DFT results

* PbCd2Se3 (lead cadmium selenide) (Imm2, no. 44): rev-vdW-DF2 atomic volume 33.0 A^3/atom
* Cu2CdSnSe3S (Cm, no. 8): r2SCAN meta-GGA ΔH_f -0.47 eV/atom
* CsSrTlCl6 (cesium strontium thallium chloride) (P312, no. 149): PET-MAD-S 1.6+D3(BJ) (machine-learned potential) ΔH_f -1.92 eV/atom
* Li5NI2 (Immm, no. 71): GGA-PBEsol computed lowest direct band-gap energy E_dir 2.435 eV
* Rh-Pt compound RhPt (I41/amd, no. 141): r2SCAN+D3(BJ) DOS within ~0.2 eV of E_F 1.621 states/eV per atom, average v_F 3.870 10⁵ m/s
* Au4SiP (R-3m, no. 166): HSE06 hybrid DFT second-order elastic constant C33 162.1 GPa, second-order elastic constant C44 28.58 GPa, Poisson's ratio ν_H in the Hill approximation 0.391, polycrystalline longitudinal elastic wave velocity v_l 3.503 km/s, transverse sound velocity v_t of the polycrystalline aggregate 1.482 km/s, elastic-constant Debye temperature T_D 189.6 K
* ZnSiAs2 (R3m, no. 160), (11-20) plane strained biaxially by -2%: GGA-PBEsol atomic volume 21.1 A^3/atom
* KAlGe (potassium aluminum germanide) (P-6m2, no. 187): r2SCAN+rVV10 (remark: doubtful) electron effective mass 0.32 mₑ
* Mg2BeSe3 (magnesium beryllium selenide) (Cc, no. 9), at the lattice parameters of Mg2BeS3: GGA-PBEsol (remark: without LO-TO splitting) highest Γ-point phonon frequency 594 cm^-1
* K-Na-Bi compound K2NaBi (P63/mmc, no. 194), (0001) plane strained biaxially by -1%: r2SCANh computed energy band gap 0.69 eV
* Ba-Cu-Sn compound BaCuSn (P4/nmm, no. 129), at the lattice parameters of CaCuSn: DFT-LDA (remark: doubtful) DOS within ~0.2 eV of E_F 0.463 states/eV per atom
* Rb2LiScF6 (rubidium lithium scandium fluoride) (Fm-3m, no. 225), at the lattice parameters of Rb2LiGaF6: N12 ε_s 8.1
* ScAl2N3 (scandium aluminum nitride) (I-4m2, no. 119): PBEsol on HSE06 bands with spin–orbit coupling electron mobility averaged over all directions at 300 K 470.9 cm²/(V s), in-plane (basal) electron mobility at 300 K 485.7 cm²/(V s), electron mobility along the c axis at 300 K 441.3 cm²/(V s), electron mobility along the stress direction at 300 K 441.3 cm²/(V s), average electron mobility perpendicular to the stress at 300 K 485.7 cm²/(V s), p-type carrier mobility at 300 K (orientational average) 22.02 cm²/(V s)
* ordered Ba0.25Sr0.5Ca0.25Te (Cmmm, no. 65): SCAN atomic volume 37.8 A^3/atom
* K2AuCuTe2 (P-6m2): GGA-PBEsol (remark: without LO-TO splitting) highest Γ-point phonon frequency 148 cm^-1
* B2PSb (R3m), +4.5% biaxial strain in the (11-20) plane: revTPSS computed energy band gap 0.00 eV